{"formula": "GaAlN2", "sg": "P3m1", "case": "-1.6% biaxial strain in the (11-20) plane", "xc": "CHGNet 0.3.0 (machine-learned potential)", "E(ε) − E(0) [meV atom⁻¹]": 4.660, "mean in-plane stress σ∥ (positive = tensile) [GPa]": -4.072}
{"formula": "BaSrNb2O6", "sg": "P4/mmm", "xc": "DFT-PBEsol", "N(E) within ~0.2 eV of EF [states/eV per atom]": 0.249}
{"formula": "Hf₂N", "sg": "P4₂/mnm, tetragonal", "xc": "MACE-MPA-0 (machine-learned potential)", "V/N [Å^3/atom]": 15.5}
{"formula": "In2GaN3", "sg": "Cc", "xc": "DFT (LDA)", "remark": "doubtful: it includes the strain energy of another functional's geometry", "ΔE vs. Imm2 order [meV atom⁻¹]": -4.226}